{"compound": "BeHg3STe3", "space_group": "No. 160", "method": "rVV10", "density of states within about 0.2 eV of the Fermi energy [states/eV per atom]": 0.060}
{"compound": "TaVSi2As2", "space_group": "No. 99", "system": "+2.4% equibiaxial strain in (110)", "method": "HSE06", "density of states within about 0.2 eV of the Fermi energy [states/eV per atom]": 0.176, "strain energy [meV/atom]": 21.53, "mean biaxial stress (tension positive) [GPa]": 9.100}
{"compound": "La2Ir4GeSi3", "space_group": "No. 115", "system": "-3.6% biaxial strain parallel to (001), zero out-of-plane strain", "method": "LAK", "remark": "doubtful", "density of states within about 0.2 eV of the Fermi energy [states/eV per atom]": 0.498}
{"compound": "In2BiTe", "space_group": "No. 123", "system": "cell parameters taken from In2BiSe", "method": "PBEsol", "density of states within about 0.2 eV of the Fermi energy [states/eV per atom]": 0.337, "mean Fermi velocity ⟨v_F⟩ [10⁵ m/s]": 10.27}
{"compound": "SrCa3Rh2Ag2N2", "space_group": "Fmmm", "method": "WC", "density of states within about 0.2 eV of the Fermi energy [states/eV per atom]": 0.406}
{"compound": "CdPt4PdSb", "space_group": "No. 123", "method": "TM", "density of states within about 0.2 eV of the Fermi energy [states/eV per atom]": 0.374}
{"compound": "Rh3ReAs4", "space_group": "No. 6", "system": "+2% biaxial strain parallel to (001), zero out-of-plane strain", "method": "HSEsol", "density of states within about 0.2 eV of the Fermi energy [states/eV per atom]": 0.383, "strain energy [meV/atom]": 16.61, "mean biaxial stress (tension positive) [GPa]": 8.443}
{"compound": "AlBi2Se4", "space_group": "No. 166", "method": "rVV10", "density of states within about 0.2 eV of the Fermi energy [states/eV per atom]": 0.412}